DFT results

| Compound | Space group | Case | Method | Remark | Result | measured |
|---|---|---|---|---|---|---|
| Cu4 O5 W1 | I4 | - | r2SCAN | - | ΔEf -1.19 eV/atom | - |
| La(CO3)F (lanthanum fluorocarbonate) | P-62c | - | r2SCAN, of the electrons alone, at long wavelengths | - | refractive index 1.779; optical birefringence 0.105 | - |
| Ba1 Mg1 O2 | P3121 | - | a search for surface states (r2SCAN) | may differ on a face or cut of like energy | surface band gap (semilocal DFT) 2.50 eV | - |
| Cr1 Ni15 O32 Si7 Tl1 | Cm | - | r2SCAN+U | - | ρ_calc 5.66 g/cm3; energy relative to the most stable decomposition products 19 meV per atom | - |
| Zr2GaAl3 | P63/mmc | - | r2SCAN | - | mean energy for a set of vacant lattice sites 1.74 eV | - |
| Cl1 Gd1 I8 O23 Sn1 | P1 | - | rev-vdW-DF2 | - | ΔEf -0.72 eV/atom | - |
| Ba1 La2 Rh1 | R3m | - | r2SCAN | the magnetic order is undecided | max. atomic moment 0.05 μ_B; magnetisation μ0M 0.01 T; magnitude of the spin polarization at the Fermi level 2 % | - |
| brookite titania | Pbca | - | HSE06 | - | theoretical Eg 3.90 eV | band gap 3.0 eV (brookite) |
| Hf1 Na1 O6 Sr1 Ta1 | P21 | - | HSE06 | - | mean atomic volume 12.8 Å^3/atom | - |
| Ni1 Pd2 Ta1 | I4/mmm | - | LDA | - | magnetization M 0.00 μB/atom | - |
| Ba10(AsO4)6(O2) | P-3 | - | r2SCAN | - | compression modulus 64 GPa | - |
| K2 Pt1 Te3 | C2/m | - | r2SCAN+rVV10 | - | ΔEf -0.68 eV/atom | - |
| HfTaNbC3 | Imm2 | - | PBEsol | - | ΔEf -0.78 eV/atom | - |
| Ge3 Mn4 Pd2 | Amm2 | - | r2SCAN | - | theoretical Eg 0.00 eV | - |
| RaNbO3 | Cmcm | no spin | r2SCAN+rVV10 | - | ρ_calc 8.48 g/cm3; energy of cohesion 6.45 eV/atom; Fermi-level density of states 0.25 per eV per atom | - |
| VAs2 (vanadium diarsenide) | C2/m | - | r2SCAN | - | ΔEf -0.43 eV/atom | - |